Computed values

[PBEsol] rutile TiO2, (001) film at +3% biaxial strain, space group I-4, the ideal rutile cell's axes a ≤ b (remark: the same calculation in r2SCAN+rVV10 missed its lab check; r2SCAN+rVV10 missed a lab check of how strain shifts anatase's soft mode; undoped rutile TiO2 comes out much too soft): soft-mode frequency along a = 115 cm-1, soft-mode frequency along b = 115 cm-1, soft-mode frequency along c = 131 cm-1, soft-mode share of the ionic permittivity along a = 0.53, soft-mode share of the ionic permittivity along b = 0.53, soft-mode share of the ionic permittivity along c = 0.27
[LDA] anatase TiO2 with 1 Y for Ti and 1 F for O in 16 formula units, lowest arrangement found, stress-free, space group Pm, the ideal anatase cell's axes a ≤ b (remark: the same calculation in r2SCAN+rVV10 missed its lab check; the cell is polar, so this may be a frozen ferroelectric's response; its symmetry isn't settled): soft-mode frequency along a = 18 cm-1, soft-mode frequency along b = 46 cm-1, soft-mode frequency along c = 315 cm-1, soft-mode share of the ionic permittivity along a = 0.32, soft-mode share of the ionic permittivity along b = 0.24, soft-mode share of the ionic permittivity along c = 0.21